| Formula | Symmetry | System | Method | Remark | Specific surface energy [J/m2] |
|---|---|---|---|---|---|
| cubic HfCoNi4 | #216 | (331)-oriented surface | r²SCAN | - | 2.52 |
| tetragonal Ag2HgZnF4 | #121 | (301)-oriented surface | r²SCAN | perhaps lowered by a distortion | 0.05 |
| monoclinic Lu3RhO6 | #14 | (011)-oriented surface | r2SCAN+rVV10 | - | 2.00 |
| tetragonal ErCrCoSi2 | #123 | (001)-oriented surface | r²SCAN | - | 1.84 |
| rhombohedral Fe6ZnAlC2 | #166 | (10-11)-oriented surface | r²SCAN | - | 2.38 |
| orthorhombic Ni4PdPt | #38 | (111)-oriented surface | r²SCAN | - | 2.02 |
| cubic Hf4MnCo3 | #229 | (110)-oriented surface | r2SCAN+rVV10 | - | 2.39 |
| triclinic C26H26O2N10S14 | #2 | (012)-oriented surface | r2SCAN+D4 | - | 0.14 |
| Mn3PdF8 | P2 | (021) surface | r2SCAN+U | - | 0.68 |
| tetragonal HgMnTe | #129 | (103)-oriented surface | r2SCAN+rVV10 | perhaps lowered by a distortion | 0.38 |
| As2O3 | P321 | (0001) surface | r2SCAN+rVV10 | perhaps lowered by a distortion | 0.10 |
| orthorhombic La2TiO5 | #36 | (311)-oriented surface | r²SCAN | - | 0.85 |
| orthorhombic K2TiAs2 | #72 | (100)-oriented surface | r²SCAN | - | 0.31 |
| Sr2RhO5 | P212121 | (001) surface | r²SCAN | - | 0.62 |
| tetragonal Fe5BeB2 | #140 | (112)-oriented surface | r²SCAN | - | 2.79 |
| TlAg2AsS4 | I-42m | (101) surface | r²SCAN | may be polar | 0.30 |
| cubic TiTaCo6 | #225 | (111)-oriented surface, spin polarization neglected | PBEsol | - | 3.00 |
| TaW4C5 | Amm2 | (071) surface | r²SCAN | - | 3.72 |
| Zr2SbP | P63/mmc | (10-11) surface | r²SCAN | - | 1.45 |
| tetragonal Li3Be2(PO4)F4 | #81 | (100)-oriented surface | r²SCAN | - | 0.75 |
| ErScO3 | Pnma | (021) surface | r²SCAN | - | 1.64 |
| orthorhombic HfAsTe | #71 | (011)-oriented surface | r2SCAN+rVV10 | - | 0.55 |
| orthorhombic HfTaN3 | #62 | (101)-oriented surface | r²SCAN | - | 2.02 |
| Re3Se4F | C2/m | (110) surface | r2SCAN+rVV10 | may be polar | 0.41 |